First-principles data

formula & system & method & remark & lower bound on log₁₀(r_Co,ox/r_SiO2) for oxidized Co at 150 °C & upper limit of log10 of the uptake rate on oxidized Co over that on SiO2 at 150 °C \\
\hline
oxidised Co versus amorphous SiO2 pair: wurtzite CoO(0001) (5.7 bridging OH nm⁻²) against SiO2 with 4.1 OH nm⁻² & initial uptake of Hf(NO3)4 with no inhibitor, precursor at 10 Pa & transition-state theory on optB88-vdW//r²SCAN+rVV10 (no better than guessing on published processes) & r2SCAN+rVV10 missed its lab check on sticking probabilities; first steps on ideal surfaces, not a film's selectivity; one patch of a glass that a learned potential made; the limits are for a further step that takes 1 s or no time; the slab has a lower form; this approach missed its lab check on selectivity; this method nearly closes the oxide's gap; uptake on oxidised Co may be too high & 0.0 & 1.5 \\